Tb3CuSnS7 [P6_3], substitutional F on the S site (F(S)), site 6c at 0.12 0.26 0.58 / r2SCAN with HSE06 band edges / unpaired electron number in the q = +1 state 0.00 / unpaired electron number in the q = 0 state 1 / unpaired electron number in the q = -1 state 0.00
MgSn2O3 [Pnma], (101) surface, ending in Sn over O / DFT (r2SCAN) / out-of-plane displacement of outer tin atoms (positive away from the slab centre) 0.08 Å